## CH3CH2CH2CH3 adsorbed on Si/Ti-terminated C54-TiSi2(131) (axes a < b < c)
rev-vdW-DF2 results
remark: this method missed its lab check on binding energies
Gibbs adsorption energy within the harmonic approximation at 200 °C and 10 Pa: 0.48 eV
Gibbs adsorption energy within the harmonic approximation at 300 °C and 10 Pa: 0.73 eV
Gibbs adsorption energy within the harmonic approximation at 400 °C and 10 Pa: 0.98 eV

## CHCH2OH* → CCH2OH* + H* on Co(0001)
RPBE//rev-vdW-DF2 results
E_a from the adsorbed reactant: 0.18 eV

## low-density a-InGaZnO4 (ρ = 5.53 g/cm³), In atom (with a share of the trapped electrons; neighbours O at 2.17, 2.22, 2.23 and 2.27 Å; nearest metal Ga at 2.73 Å; 1.53 Å from the defect) at an O vacancy (charge 0; the missing O was bonded to 2 In and 1 Ga; nearest metals In at 1.5 Å, Ga at 1.7 Å, In at 2.5 Å, Zn at 3.2 Å and In at 3.5 Å)
LAK ΔSCF on r²SCAN geometries results
remark: not checked against measurements; a learned potential made the glass
In 3d BE shift vs. mean In BE of the defect-free film: -0.21 eV

## silylation channel of the gas-phase BCl3 + SiH2Cl2 reaction leading to BCl2SiHCl2 + HCl
transition-state theory with Eckart tunneling on PW6B95-D3(BJ)//ωB97X-D3(BJ) results
remark: not checked against measurements
log10 of the high-pressure-limit rate constant (cm³ molecule⁻¹ s⁻¹) at 100 °C: -39.4
log10 of the high-pressure-limit rate constant (cm³ molecule⁻¹ s⁻¹) at 200 °C: -34.1
log10 of the high-pressure-limit rate constant (cm³ molecule⁻¹ s⁻¹) at 300 °C: -30.6
log10 of the high-pressure-limit rate constant (cm³ molecule⁻¹ s⁻¹) at 400 °C: -28.1

## (Sc, Ta) co-doped TiO2 in the α-PbO2 structure (1 Sc and 1 Ta on Ti sites per 16 f.u.), lowest arrangement found, stress-free, space group P1
r²SCAN+rVV10 results
remark: not checked against measurements; the α-PbO2-type cell's phonons weren't tested
smallest of the lattice parameters a, b and c: 4.565 Å
intermediate lattice parameter: 4.917 Å
maximum lattice parameter: 5.521 Å
V_f.u.: 30.98 Å3
greatest distance of any atom from its ideal site: 0.17 Å

## aq. reaction producing H2O + Si(OH)(SiH3)3 from H2O2 + SiH(SiH3)3, undissociated molecules at 1 mol/L in pure water, no explicit solvent
LC-ωPBE-D3(BJ)/SMD//B3LYP-D4 results
remark: checked against only a few measurements
G(products) − G(reactants) at 25 °C: -392.3 kJ/mol

## Si3N4 (amorphous, surface NH2: 4.3 nm⁻², surface NH: 4.3 nm⁻²), etch step (*N)3Si(NH2) + HF(g) + H2O(g) → (*N)3SiF + H2O(g) + NH3(g) (HF replacing NH2, with H2O as the proton's relay), at the Si that starts bonded to N at 1.72, N at 1.75, N at 1.77 and N at 1.77 Å, whose 1.72 Å bond breaks, 1.16 nm² cell
HSE06-D3(BJ)//r²SCAN+rVV10 results
remark: its edge-sharing tetrahedra may be unusually reactive; one patch of a glass that a learned potential made; one site of one small amorphous model; the surface is metastable, as it has a lower form
theoretical E_g (thin slab with surface states, after the step, any gaseous product desorbed): 4.51 eV
vacuum-aligned highest occupied level of the product slab, free of gaseous products: -5.37 eV
slab LUMO energy vs. vacuum after reaction, with any gas-phase product removed: -0.86 eV

## interstitial O in amorphous In-Ga oxide (In:Ga = 1:1), at a site where it rests at charge 0 as a peroxide ion, with O bonded to Ga at 1.97 Å, In at 2.23 Å, In at 2.53 Å, and O bonded to Ga at 1.85 Å, In at 2.34 Å
r²SCAN results
remark: a learned potential made the glass; not checked against measurements, and a related check on crystals missed; the RPA puts such levels lower in energy; one site in one model
charge-state transition level (0/2-) under the CBM: 1.09 eV

## bare TiN(100), C atom (bonded to H, C and N, and to Ti of the surface; one of 2 alike) of intact adsorbed pyridine, coverage 0.86 per nm²
RPBE ΔSCF on r²SCAN+rVV10 geometries results
remark: not checked against measurements
core-level C 1s binding-energy shift (relative to C bonded to H, N and C in gaseous pyridine, after adding the adsorbate-free surface's work function): -3.62 eV

## Si-I, C-vacancy complex, charge -2, atom: Si with 1 C at 1.86 Å and 3 Si at 2.37 to 2.41 Å, 1.9 Å from the defect
r²SCAN ΔSCF results
remark: such values missed their lab check; the ground state's spin is unsure; one k-point can split like atoms by about 0.3 eV; the frozen core may make Si's shifts 10 to 20% too large
Si 2p core-electron binding energy shift (ΔCEBE) relative to the pristine lattice: -0.27 eV
initial-state Si 2p binding-energy shift with respect to the pristine crystal: -0.35 eV
final-state term of the Si 2p CLS (referenced to the defect-free bulk): 0.08 eV

## gas-phase ion-pair formation e⁻ + WO2(NEtMe)2 → WO(NEtMe)2⁺ + O⁻ + e⁻
ωB97M-V//ωB97X-D3(BJ) results
remark: not checked against measurements
thermochemical threshold E_th(0 K): 11.90 eV

## interstitial Rh in organosilicate glass (SiCOH) with a methyl-to-Si ratio of 1, charge +2, mean over cells' lowest sites
r²SCAN results
remark: the glass is a bond-switching model
net Bader charge of Rh: 1.10 e
net spin magnetization: 1 μB

## amorphous In-Zn-O with In:Zn = 1:3, Zn atom (bonded to 4 O; 3.98 Å from the defect) at an O vacancy holding two H (charge +2; as one H on metal and a hydroxyl; the missing O was bonded to 1 In and 3 Zn; nearest metals Zn at 1.9 Å, Zn at 1.9 Å, In at 2.4 Å, Zn at 2.5 Å and Zn at 3.0 Å)
HSE06 on r²SCAN geometries results
remark: such values missed their lab check; a learned potential made the glass
⁶⁷Zn NMR quadrupolar coupling parameter C_Q: -19.2 MHz

## amorphous SiO2 with 4.1 OH per nm², Zr atom (in ClZr; bonded to Cl, and to 3 O of the surface) of the adsorbed product of the step O-H* + (O)2ZrCl2* → (O)3ZrCl* + HCl (earlier: ZrCl4 binds at O-H and loses Cl as HCl, then the grafted group loses Cl as HCl to another O-H), coverage 0.69 per nm²
PBEsol ΔSCF on r²SCAN+rVV10 geometries results
remark: not checked against measurements; one small patch, and a learned potential made the glass; the surface is metastable, as it has a lower form; the product may have lower forms; less sure for a transition metal in a compound
XPS chemical shift of Zr 3d5/2 vs. Zr bonded to 4 Cl in ZrCl4(g): -0.85 eV

## pair of neutral K and Ta atoms in vacuum, lowest electronic state found, spin-unrestricted
scalar-relativistic r²SCAN results
⟨S²⟩ value at R = 2.2 Å: 6.03
⟨S²⟩ value at R = 2.4 Å: 6.04
⟨S²⟩ value at R = 2.6 Å: 6.05
⟨S²⟩ value at R = 2.8 Å: 6.05

## AsH3 on mono-Cl-terminated Ge(100)-(2×1), both dimer atoms carrying one Cl each, coverage 0.78 per nm², intact
ωB97M-V//r²SCAN+rVV10 results
remark: not checked against measurements
E_slab+ads − E_slab − E_ads,free: -0.17 eV

## gas-phase dissociative ionization e⁻ + MnCpF → MnF⁺ + Cp + 2 e⁻
r²SCAN-D4//ωB97X-D3(BJ) results
remark: not checked against measurements
thermochemical threshold E_th(0 K): 11.22 eV

## gaseous [Al(SH)3]2
PBE0-D3(BJ) results
molecular dipole: 2.06 D
HOMO eigenvalue: -7.50 eV
theoretical HOMO-LUMO energy gap: 6.44 eV
ZPE correction to the electronic energy: 156.8 kJ/mol
standard molar entropy S°_m(298 K): 532 J/(mol K)
strongest infrared absorption peak, harmonic wavenumber: 432 1/cm

## gas-phase dissociation Zr(OEt) → Zr + OEt
CCSD(T)//ωB97X-D3(BJ) results
remark: not checked against measurements; an atom's spin-orbit lowering may be too small; a structure keeps a stray imaginary mode
ΔE_diss(0 K): 4.95 eV

## HfO2 + 3.12 at.% Sr (cation basis), orthorhombic Pbca, antipolar, with 1.56% of O sites empty to balance the dopant charge, clamped to the polar phase's (111) plane at -3% biaxial strain, in its own lowest orientation, one quasi-random Hf31SrO63 cell
HSE06 on r²SCAN+rVV10 geometries results
remark: not checked against measurements
energy relative to the polar o-phase (Pca2_1) film: -29.4 meV per formula unit

## gaseous SiF3, name: silicon trifluoride
PBE0-D3(BJ)//ωB97X-D3(BJ) results
remark: not checked against measurements
vertical ionization energy: 10.78 eV
EA (vertical): 1.55 eV
vertical detachment energy of the anion: 3.07 eV

## dissociative attachment process e + SiI2 → I⁻ + SiI in the gas phase
PBE0-D3(BJ)//ωB97X-D3(BJ) results
remark: not checked against measurements
thermochemical threshold E_th(0 K): -0.09 eV

## Heusler LiNi2Sn
HSE results
remark: not checked against measurements; the lattice has imaginary phonons at 295 K in one or more functionals; this method has a lower state, which isn't used
ρλ at constant λ: 7.35 ×10⁻¹⁶ Ω m²

## gaseous PdF2
r²SCAN-D4//PBE0-D3(BJ) results
remark: spin-orbit coupling is treated only roughly; a ground state's spin is unsure
relative energy of the broken-symmetry singlet (triplet = 0): 13.5 kJ/mol

## the reaction Al(C2H5)3I* → Al(C2H5)2I* + C2H5* on Al/Sc-terminated Al3Sc(111)
RPBE//rev-vdW-DF2 results
remark: this method puts whole depositions too far uphill; an adsorbate has partly split
ΔE of reaction with adsorbates at infinite separation: -0.38 eV

## gas-phase AsN homolysis to As and N, parent molecule: arsenic mononitride
CCSD(T)//ωB97X-D3(BJ) results
remark: not checked against measurements
ΔE_diss(0 K): 4.75 eV

## intrinsic SF on (111) in random-alloy ZB GaAs0.5P0.5, without segregation
r²SCAN results
normal expansion of the fault: 0.033 Å

## O interstitial in amorphous In-Ga-Zn-O (In:Ga:Zn = 3:1:1), at a site where it rests at charge 0 as a peroxide ion, with O bonded to Ga at 1.97 Å, In at 2.19 Å, and O bonded to Zn at 2.01 Å, In at 2.20 Å, Fermi level at the conduction band minimum, against ½O2
DD-PBE0 results
remark: a learned potential made the glass; not checked against measurements, and a related check on crystals missed; a single hole may be bound too weakly; one site in one model; a lower form of another sort isn't counted
E_f (q = -1): 0.87 eV

## anosovite-type Ta3N5, Na at the Ta position, on the 4c site with 6 N neighbours at a mean 2.08 Å
r²SCAN results
net atomic charge of Na from Bader analysis, defect charge state 0: 0.84 e
net atomic charge of Na from Bader analysis, defect charge state -4: 0.84 e

## perfect crystal of CsCl-type IrAl, pulled normal to (111) at 0 K with the lateral lattice held and no shear, in its smallest cell, which allows no slip
r²SCAN results
remark: not checked against measurements
theoretical strength σ_th (maximum normal stress in tension): 36.6 GPa

## aq. reaction producing Ge(OH)2(GeH3)(ONH2) + GeH4 from NH2OH + Ge(OH)2(GeH3)2, undissociated molecules at 1 mol/L in pure water, no explicit solvent
DLPNO-CCSD(T)/CBS//B3LYP-D4 plus ωB97M-V/SMD solvation results
remark: checked against only a few measurements
G(products) − G(reactants) at 25 °C: -14.1 kJ/mol

## surface decomposition of AlH3I* to AlH2I* + H* on the Al termination of Al3Ti(110)
harmonic transition-state theory on rev-vdW-DF2 results
remark: this method missed its lab check on barriers
log₁₀ of the forward rate constant k_f (s⁻¹) at 200 °C: 12.6
log₁₀ of the forward rate constant k_f (s⁻¹) at 300 °C: 12.8
log₁₀ of the forward rate constant k_f (s⁻¹) at 400 °C: 12.9
log10 of the reverse rate constant in s⁻¹ at 300 °C, per site at unit coverages: 12.1